Simulation summary

Compound; Space group; Case; Functional; Remark; Result
Au2ZnSiS2Te2; No. 5; -; B3LYP; -; calculated minimum direct energy gap 1.819 eV
Ga3AlAs3Sb; No. 160; -; GAM; -; formation energy from the elements -0.12 eV per atom
ordered InTe0.5S0.5; No. 31; -; DFT (LDA); -; calculated minimum direct energy gap 0.950 eV
VNi5; No. 12; -; r2SCAN+rVV10; -; average volume per atom 10.6 Å³/atom
SnCGeSi5; No. 25; shear strain of +6.75% between the [001] and [010] directions; GFN1-xTB (tight binding); -; softest optical mode frequency at q = 0 (negative if unstable) 52.31 cm-1
CuGa2S4; No. 82; -; DFT-r2SCAN; without LO-TO splitting; highest-frequency Γ mode without LO–TO splitting 353 cm-1
MgCdSSe; P3m1; +3% biaxial strain in the (0001) plane; PET-MAD-S 1.6+D3(BJ) (machine-learned potential); -; "strain energy 11.64 meV atom⁻¹; average in-plane normal stress (+ tensile, − compressive) 2.397 GPa"
LaZr3N4; No. 221; -; DFT-PBEsol; -; "density of electronic states g(E) within roughly 0.2 eV on either side of the Fermi level 0.331 states/eV per atom; polycrystalline shear modulus in the Voigt-Reuss-Hill approximation 128.4 GPa; aggregate Young's modulus Y (VRH) 322.6 GPa; elastic stiffness coefficient c11 439.1 GPa; elastic stiffness coefficient c12 111.7 GPa; elastic stiffness coefficient c44 109.0 GPa"